First-principles data

Si2CSn (Cm)
functional: r²SCAN
C–neighbour distance averaged over the 4 closest atoms: 1.967 Å